GaEt3 adsorbed on Si(100)-(2×1), with one OH and one H on each dimer, and every OH on the same side of the row, coverage 0.85 per nm², intact by HSE06-D3//r²SCAN+rVV10 (remark: not checked against measurements) -> adsorption energy (negative if bound) -1.04 eV
reaction of adsorbed cyclo[CCH₂CH₂CH(O)CHCH₂CH₂CH] with adsorbed O to adsorbed cyclo[CCH(O)CH₂CH₂CCHCH₂CH₂] and OH on Rh(211) by harmonic transition-state theory on RPBE//rev-vdW-DF2 -> log10(kf/s⁻¹) at 200 °C, per site at unit coverages -6.3, log10(kf/s⁻¹) at 300 °C, per site at unit coverages -2.9, log10(kf/s⁻¹) at 400 °C, per site at unit coverages -0.5, log10 of the backward rate constant in site⁻¹ s⁻¹ at 300 °C and unit coverages -1.3
H interstitial defect in amorphous InGaZnO₄, cooling rate = 270 K/ps, 168-atom model no. 2, EF = E_CBM, chemical potential from ½H₂ by DD-PBE0 (remark: a learned potential made the glass; the activation energy is too high, to judge by measurements) -> sum of the lowest formation energy and the long-range migration barrier, charge +1 0.71 eV
CHNH₂* → CNH₂* + H* on Ir(111) by harmonic transition-state theory on RPBE//rev-vdW-DF2 -> log10(k1/s⁻¹), forward step, T = 200 °C 7.0, log10(k1/s⁻¹), forward step, T = 300 °C 8.3, log10(k1/s⁻¹), forward step, T = 400 °C 9.2, log10 of the backward rate constant in site⁻¹ s⁻¹ at 300 °C and unit coverages 2.5